formula & space group & system & method & remark & substitution energy [eV] \\
\hline
cubic CuRh$_2$Si & #225 & Ru$_\text{Rh}$ defect, substituted fraction x = 1/16 & r2SCAN & - & 0.71 \\
argutite (germanium oxide) & - & Pd$_\text{Ge}$ defect, substituted fraction x = 1/16 & optB88-vdW & doubtful: it includes the strain energy of another functional's geometry & 3.83 \\
Ga6AlSb7 & Imm2 & Zn substituting for Ga (site 2 of 3), 1 in 12 & MACE-MPA-0 (machine-learned potential) & - & 0.21 \\
Magnéli phase Ti6O11 & P-1 & Bi substituting for Ti (site 5 of 6), 1 in 12 & BEEF-vdW & doubtful: it includes the strain energy of another functional's geometry & 5.19 \\
monoclinic VNaO$_2$F$_2$ & #4 & Ta$_\text{V}$ defect, substituted fraction x = 1/4 & PBEsol & - & -1.66 \\
orthorhombic AgYSrSe$_3$ & #63 & Br$_\text{Se}$ defect (5-fold site), substituted fraction x = 1/18 & AM05 & doubtful: it includes the strain energy of another functional's geometry & 0.74 \\
MgZr3N & Cmcm & Mo substituting for Zr (15-fold site), 1 in 18 & r²SCAN+D3(BJ)-ATM & - & 1.60 \\
SnW2MoS8 & Pmm2 & In substituting for W (site 1 of 2), 1 in 4 & LDA & doubtful: it includes the strain energy of another functional's geometry & 4.10 \\
tetragonal RuV$_5$Ge$_2$ & #115 & Pd$_\text{Ru}$ defect, substituted fraction x = 1/4 & MACE-MPA-0 (machine-learned potential) & - & 0.46 \\
tetragonal InAu$_4$Ca$_5$ & #123 & Pd$_\text{Au}$ defect (site 2 of 2), substituted fraction x = 1/16 & PBEsol & - & 0.31 \\
tetragonal IrBa$_2$O$_4$ & #139 & Sc$_\text{Ir}$ defect, substituted fraction x = 1/5 & r2SCAN & doubtful: it includes the strain energy of another functional's geometry & -8.44 \\
trigonal TlCsTe & #156 & Hg$_\text{Tl}$ defect, substituted fraction x = 1/9 & PET-OMat-S (machine-learned potential) & doubtful: it relaxed to a cell whose proportions differ from the given one's by over 8% & 0.54 \\